Simulation summary

formula  symmetry  case  theory  remark  result
a single Ir adatom at a B step (with a triangular microfacet), with Zn in every second site of its edge, of Ir(111)  -  -  GGA-PBEsol  the same calculation in r2SCAN+rVV10 missed its lab check on barriers; the adatom is metastable, as it's lower once it enters or rearranges the surface; the added element's arrangement is assumed  hopping activation energy on the upper side of the step, on the terrace 0.418 eV; E_a for hopping along the step foot 0.707 eV; E_a for step descent by hopping (initial state at the upper step edge) 1.190 eV; ES barrier for descent by hopping, E_saddle(step) − E_saddle(terrace) 0.474 eV; energy barrier for an adatom at the upper step edge to descend by exchange with a step-edge atom 0.286 eV; ES barrier for descent by exchange, E_saddle(step) − E_saddle(terrace) -0.430 eV
reaction Mo(N(CH3)2)2* + H* → Mo(N(CH3)2)* + HN(CH3)2* on Si-terminated Mo3Si(110)  -  -  optB88-vdW//rev-vdW-DF2  the same calculation in rev-vdW-DF2 missed its lab check; the saddle is only one stage's, and another may be higher; DFT didn't follow the whole path  ΔE‡ from the separately adsorbed reactants 1.11 eV
diamond cubic Si  Fd-3m  interstitial Os, net spin 1 μB at charge +1 and 2 μB at charge 0  HISS  -  total mass-weighted distortion ΔQ (+1/0) 0.69 amu^½ Å; ΔR_max between charge states +1 and 0 0.04 Å
the gas-phase dissociative ionization e⁻ + TaMe5 → TaMe4⁺ + CH3 + 2 e⁻  -  -  ωB97M-V//ωB97X-D3(BJ)  not checked against measurements  thermochemical threshold E_th(0 K) 8.06 eV
Ru(CO)4 + NH3 dissociation channel of the isolated Ru(CO)4(NH3) molecule  -  -  PBE0-D3(BJ)//ωB97X-D3(BJ)  not checked against measurements  D_0 0.91 eV
unsupported (111) nanosheet comprising 4 cationic layers of orthorhombic Pca21-ZrO2  -  P ∥ c, OH⁻(ads) on the P+ face and H⁺(ads) on the P− face, 1 of each per 46 Å² cell  r²SCAN+rVV10  not checked against measurements  (d_1,2 − d_bulk)/d_bulk for cation planes numbered from the +P face 0.3 %; (d_2,3 − d_bulk)/d_bulk for cation planes numbered from the +P face -0.1 %; (d_3,4 − d_bulk)/d_bulk for cation planes numbered from the +P face -0.5 %
surface reaction SiFN(CH3)2(a) → N(CH3)2(a) + SiF(a) on Si-terminated MnP-structured RhSi(011) (axes b < a < c)  -  -  harmonic transition-state theory on r²SCAN+rVV10//rev-vdW-DF2  the same calculation in rev-vdW-DF2 missed its lab check on barriers  log10 k_f(200 °C) in s⁻¹ 6.4; log10 k_f(300 °C) in s⁻¹ 7.7; log10 k_f(400 °C) in s⁻¹ 8.6
gaseous SiCl2(dmp)  -  name: dichloro(3-dimethylaminopropyl)silicon  ωB97M-V//ωB97X-D3(BJ)  not checked against measurements  IP_ad 4.45 eV
amorphous Al2O3 on amorphous InGa3Zn2O8  -  Al atom (bonded to 5 O at 1.77 to 2.06 Å; 3.4 Å into the amorphous Al2O3 from the interface) in a stack  r²SCAN ΔSCF on HSE06 geometries  atoms' shifts narrowly missed their lab check; one small model of the interface; the frozen core made Al's shifts 12% off in test molecules  Al 2p binding energy shift relative to the average inside the amorphous Al2O3 0.30 eV
SiH4 adsorbed on amorphous Al2O3 with 7.2 F per nm²  -  coverage 0.90 per nm², intact  r²SCAN+rVV10  not checked against measurements; one small patch, and a learned potential made the glass; the surface is metastable, as it has a lower form  adsorption energy, negative when adsorption is favourable -0.45 eV
bare Ru(0001) surface  -  reaction MoO2Cl2 → MoO2Cl* + Cl* at a full inhibitor layer of butylphosphonic acid (bound by BuPO3H2 → PC4H10O3* + ½ H2; 5.7 per nm²), less one molecule per cell,, 1.57 nm² supercell  r²SCAN+rVV10  not checked against measurements; the reference layer relaxed to a lower form  reaction energy with the products still adsorbed, referenced to the separated reactants -2.35 eV
1st TS for Si-Ge cleavage with OH⁻(aq) as the etching species and the SiH3-GeH3 cluster standing in for SiGe  -  3 further explicit waters, etchant at 1 mol/L, associative path; at this point: Si-O forms  B3LYP-D4/C-PCM  -  r(Si–Ge_leaving) 2.382 Å; absolute value of the imaginary frequency 108 cm^-1; bond-forming Si–O distance 2.425 Å; ∠(forming bond, bond to LG) 80 degrees
gaseous IrF(CO)  -  name: carbonylfluoroiridium  ωB97X-D3(BJ)  -  Ir-F internuclear distance 1.938 Å; Ir-C internuclear distance 1.855 Å; θ(C–Ir–F) 180 degrees
Sb in place of one N atom in the top plane of the TiN(100) surface  -  Sb shifts off the site during geometry optimization  RPBE on rescaled rev-vdW-DF2 geometries  the same calculation in rev-vdW-DF2 missed its lab check on pure metals; reference state: run without spin, though it may be magnetic  energy of segregation from the corresponding site 4.3 Å deep to this site (negative if favorable) -9.46 eV
isolated system of one neutral phosphorus atom and one neutral arsenic atom  -  lowest electronic state found, relative to the separated-atom limit  scalar-relativistic Hartree-Fock  not checked against measurements  interatomic potential at 0.2 Å 9365.1 eV; interatomic potential at 0.25 Å 5838.7 eV; interatomic potential at 0.3 Å 3782.4 eV; interatomic potential at 0.35 Å 2558.9 eV; interatomic potential at 0.4 Å 1807.6 eV; interatomic potential at 0.45 Å 1327.4 eV
gas-phase ion-pair formation e⁻ + WCp2 → WCp⁺ + Cp⁻ + e⁻  -  -  r²SCAN-D4//ωB97X-D3(BJ)  not checked against measurements; a ground state's spin is unsure  thermochemical threshold E_th(0 K) 10.23 eV
the aqueous oxidation of the Si-C bond of Si(OH)3-CH3 (a cluster model of a low-k organosilicate) by H2SO5  -  3 further explicit waters, etchant at 1 mol/L, its parts already together, multistep oxidation  PBE0-D3(BJ)/SMD//B3LYP-D4  this method missed its lab check; the change with temperature is unreliable  decadic logarithm of the Eyring–Polanyi rate per bond in s⁻¹ at 80 °C with the pre-formed etchant complex at 1 mol dm⁻³ -9.2; decadic logarithm of the Eyring–Polanyi rate per bond in s⁻¹ at 130 °C with the pre-formed etchant complex at 1 mol dm⁻³ -7.8
amorphous SiO2 with 4.1 OH per 100 Å² of surface  -  reaction [C11H19O2]* + HfCl4 → Cl* + [C11H19O2]HfCl3 at a full inhibitor layer of 2,2,6,6-tetramethyl-3,5-heptanedione (enol) (bound by Hthd + OH* → C11H19O2* + H2O; 1.4 per nm²), 1.45 nm² slab cell, gas phase at 10 Pa  transition-state theory on optB88-vdW//r²SCAN+rVV10  not checked against measurements; an unconfirmed saddle; one patch of a glass that a learned potential made; the reference layer relaxed to a lower form; the slab has a lower form; with estimated vibrations  log10 of the first-order rate constant for reaction of the adsorbed species, in s⁻¹, at 250 °C -9.4
an isolated pair of neutral He and Ir atoms  -  lowest electronic state found  scalar-relativistic r²SCAN  -  energy of the HOMO with the atoms 2.4 Å apart -5.20 eV; energy of the HOMO with the atoms 2.6 Å apart -5.20 eV; energy of the HOMO with the atoms 2.8 Å apart -5.20 eV
amorphous In2O3  -  12 non-hydroxyl O atoms (those within 4 Å of the defect) at interstitial H (charge +1; as a hydroxyl; nearest metals In at 2.5 Å, In at 2.5 Å, In at 2.7 Å, In at 2.8 Å and In at 2.9 Å)  r²SCAN  not checked against measurements; a learned potential made the glass; without the cell's charged background, about 0.2 eV higher per unit of positive charge  average initial-state O 1s BE shift vs. the same atoms in the defect-free cell 0.13 eV
Nb_ad on Al-terminated D0_22-Al3Nb(110)  -  without reconstruction, thermodynamically most stable termination  r²SCAN + transition-state theory with r²SCAN vibrations  this method missed its lab check on pure metals' adatoms; its lowest form is Nb on Al's site plus Al adatom; may include the magnetism of the slab's underside; uses lower magnetic states in which it wasn't relaxed  log10 of the single-defect diffusivity transverse to [-110] in cm² s⁻¹ at 300 °C -15.0; log10 of the surface mass-transport diffusivity δD (cm³/s) at 100 °C across [-110], stoichiometric crystal -58.3; log10 of the surface mass-transport diffusivity δD (cm³/s) at 300 °C across [-110], stoichiometric crystal -40.9; log10 of the surface mass-transport diffusivity δD (cm³/s) at 400 °C across [-110], stoichiometric crystal -36.1
polar orthorhombic (Pca21) HfO2 with N on 1.56% of the anion sites and F on 1.56% of the anion sites  -  stress-free, Hf32O62NF cell  DFT-LDA  not checked against measurements  orientationally averaged ε_∞ 5.17
single As dopant replacing a host atom 4.6 Å under the Pt(111) surface  -  -  BEEF-vdW on rescaled rev-vdW-DF2 geometries  the same calculation in rev-vdW-DF2 missed its lab check on pure metals  substitutional impurity formation energy (μ_As set by gaseous AsH3 minus 3/2 H2, μ_Pt by bulk solid Pt) -0.86 eV
self-standing TiO2(001) film of 3 cationic layers derived from the bulk brookite structure  -  indices based on a 9.2 × 5.4 × 5.1 Å unit cell, bare surfaces  HSE06 on r²SCAN+rVV10 geometries  not checked against measurements; these methods wrongly put other TiO2 phases below rutile  ΔE_bulk of the parent crystal vs. rutile (P42/mnm) -41.7 meV per cation
monoclinic ZrO2, space group P21/c, doped with scandium (6.25% of cation sites) and containing 1.56% compensating oxygen vacancies  -  coherent with the (111) plane of the polar phase at 0% biaxial strain, in its own most stable orientation, one SQS supercell (Zr30Sc2O63)  r²SCAN+rVV10  not checked against measurements; the monoclinic phase is strongly distorted  one third of the trace of the static dielectric tensor at fixed strain 28.9; strain-clamped static permittivity along the film normal, long axis at ~55° and twofold axis at ~55° to the normal, normal within its acute angle 24.3; orientationally averaged ε_∞ 4.84; smallest principal static relative permittivity, strain-clamped 17.6; intermediate principal component of the static permittivity tensor (clamped) 25.5; ε_max^S (static, largest principal value) 43.6
single O atom inserted into amorphous Ta50N32O18  -  most favorable site in a single supercell, 2.00, 2.09, 2.11 and 2.17 Å from nearby Ta atoms, zero-point energy not included  RPBE on rescaled r²SCAN geometries  not checked against measurements; a learned potential made the glass  incorporation energy per atom at the most stable site (triplet O2 gas reference) -3.68 eV
gaseous MoFCl5  -  name: pentachlorofluoromolybdenum  binary-encounter-Bethe (BEB) theory on Hartree-Fock orbitals with an ωB97M-V threshold  not checked against measurements; Hartree-Fock's electronic state may differ from DFT's  total electron-impact ionization cross section Q_ion(12 eV) 0.0793 Å²; total electron-impact ionization cross section Q_ion(15 eV) 1.43 Å²; total electron-impact ionization cross section Q_ion(20 eV) 5.58 Å²; total electron-impact ionization cross section Q_ion(30 eV) 11.8 Å²; total electron-impact ionization cross section Q_ion(50 eV) 17.3 Å²; total electron-impact ionization cross section Q_ion(70 eV) 18.6 Å²
clean CoSi2(111) with the surface stacking sequence Si/Co/Si  -  C atom (bonded to 3 H and N; one of 8 alike) of intact adsorbed Zr(NMe2)4, adsorbate coverage of 0.91 per nm²  r²SCAN+rVV10  -  d(C–H) 1.09 Å; d(C–N) 1.48 Å; height z (z = 0 at the top heavy atom of the adsorbate-free surface) 2.5 Å
bare (0001) face of beta-Si3N4  -  C atom (in C2H5Zn; bonded to 2 H, C and Zn, and to Si of the surface) of reacted ZnEt2 (split into C2H5Zn (on N and Si) and C2H5 (on Si)), adsorbate coverage of 0.67 per nm²  r²SCAN ΔSCF on r²SCAN+rVV10 geometries  its lab check passed, but had no case like this; the surface is metastable, as it has a lower form; other products may be lower  C 1s XPS binding energy referred to the vacuum level of the surface before adsorption and calibrated to a single measured peak 290.19 eV
isolated system of one neutral zinc atom and one neutral antimony atom  -  spin treatment: unrestricted, state: lowest found  scalar-relativistic CCSD(T)  unlike r2SCAN's  net unpaired electron count at an internuclear distance of 2.2 Å 3
Si substituting for Al at the metastable form of the coincidence interface of RuAl(110) with O-terminated α-quartz SiO2(0001)  -  area per solute 1.26 nm², supercell with 10:6 surface cells, rotation angle 0°, in-plane strains in SiO2 of 1.1% and -1%  RPBE  the same calculation in r2SCAN missed its lab check; an idealized interface, with no sites tried inside the SiO2; the partner has distorted; the clean interface may be only metastable; the host has moments that may be an artifact; the interface was relaxed in a higher electronic state; the conductor would break within itself first; the fracture surfaces are metastable; the bare oxygen-rich face may have a lower form  Rice-Wang change in cleavage work per impurity atom (negative when embrittling), impurity left on the RuAl side of the cleaved interface 0.15 eV
the gas-phase dissociative electron attachment e⁻ + TiCl(NH2)3 → Ti(NH2)3⁻ + Cl  -  -  PBE0-D3(BJ)//ωB97X-D3(BJ)  not checked against measurements; a ground state's spin is unsure  thermochemical threshold E_th(0 K) 4.68 eV